DFT results

Compound	Space group	Method	Result
hexagonal CuCa₂Ge₃	P6/mmm	r2SCAN	mean Bader charge (Ca) 1.41 e; mean Bader charge (Cu) -0.44 e; mean Bader charge (Ge) -0.80 e
monoclinic Hg₂Sb₃Cl	C2/c	r²SCAN+rVV10	mean Bader charge (Hg) 0.09 e; mean Bader charge (Sb) 0.17 e; mean Bader charge (Cl) -0.68 e
rhombohedral Mn₂Te₂Se	R-3m	r²SCAN+rVV10	mean Bader charge (Mn) 1.02 e; mean Bader charge (Te) -0.49 e; mean Bader charge (Se) -1.05 e
rhombohedral RaAmC₂O₆F	R-3m	r2SCAN	mean Bader charge (Ra) 1.75 e; mean Bader charge (Am) 2.25 e; mean Bader charge (C) 2.36 e; mean Bader charge (O) -1.31 e; mean Bader charge (F) -0.83 e
LaIn2	Imma	r2SCAN	mean Bader charge (La) 1.28 e; mean Bader charge (In) -0.64 e
orthorhombic Ga₃Pt₂La₃	Cmcm	r2SCAN	mean Bader charge (La) 1.51 e; mean Bader charge (Pt) -1.54 e; mean Bader charge (Ga) -0.48 e
rhombohedral Bi₂AuPd₃Sb₆	R-3	r2SCAN	mean Bader charge (Pd) -0.53 e; mean Bader charge (Au) -0.67 e; mean Bader charge (Bi) 0.33 e; mean Bader charge (Sb) 0.27 e
orthorhombic BiAlMg₁₄	Amm2	r2SCAN	mean Bader charge (Al) -2.65 e; mean Bader charge (Bi) -2.22 e
ZrTaSb	I4/mmm	r2SCAN	mean Bader charge (Zr) 1.29 e; mean Bader charge (Ta) 0.25 e; mean Bader charge (Sb) -1.54 e
Co5NiPt2	Pbam	r2SCAN	mean Bader charge (Co) 0.33 e; mean Bader charge (Ni) 0.12 e; mean Bader charge (Pt) -0.90 e
monoclinic U₂NaRb₃Se₆	C2/m	r²SCAN+rVV10	mean Bader charge (Rb) 0.79 e; mean Bader charge (Na) 0.86 e; mean Bader charge (U) 1.98 e; mean Bader charge (Se) -1.20 e
orthorhombic ZnBaS₂	Pnma	r²SCAN+rVV10	mean Bader charge (Ba) 1.49 e; mean Bader charge (Zn) 0.93 e; mean Bader charge (S) -1.21 e